Computed values

compound & symmetry & functional & remark & E$_{f}$ [eV per atom] & experiment \\
\hline
TaWMo$_{4}$CuIr & Pmm2 & r2SCAN & - & 0.01 & - \\
TiCdMg$_{2}$ & P4/mmm & HSE06 & - & 0.09 & - \\
ordered Ba$_{0.5}$Sr$_{0.5}$O$_{2}$ & C2/m & PBEsol & - & -2.00 & - \\
Mn2B & I4/mcm & PBEsol & - & -0.48 & formation enthalpy -91.6 kJ/mol (tetragonal, 298 K) \\
SrNiSb$_{2}$O$_{6}$ & R3 & HSE06 & doubtful: it includes the strain energy of another functional's geometry & -1.70 & - \\
Hf$_{2}$ZrSn$_{2}$S$_{10}$ & P$\bar{3}$m1 & PET-OMAD-S (machine-learned potential) & doubtful: it includes the strain energy of another functional's geometry & -1.13 & - \\
La$_{3}$Zn$_{2}$N$_{3}$P$_{2}$ & I4/mmm & PBEsol & - & -0.91 & - \\
Ba$_{5}$AuZn$_{4}$ & P4/mmm & r2SCAN & - & -0.27 & - \\
CuPt$_{2}$AgAl$_{4}$ & Pmmm & mBEEF & doubtful: it includes the strain energy of another functional's geometry & -0.68 & - \\
Pd$_{3}$Si$_{4}$ & R$\bar{3}$m & PBEsol & - & -0.40 & - \\
NaZr$_{3}$O$_{6}$ & Cm & HSE06 & doubtful: it includes the strain energy of another functional's geometry & -3.15 & - \\
MnCo$_{2}$Al$_{4}$ & R$\bar{3}$m & mBEEF & doubtful: it includes the strain energy of another functional's geometry & -0.48 & - \\
K2CuAuI6 & I4/mmm & LDA & - & -0.92 & - \\
TiNb$_{2}$Si$_{3}$Ge$_{3}$ & C2 & SOGGA11 & - & -0.46 & - \\
RuRhAl4 & Cmmm & LAK & doubtful: it includes the strain energy of another functional's geometry & -0.77 & - \\
C20H28Cl2O4 & P21/c & r²SCAN+D3(BJ) & - & -0.28 & - \\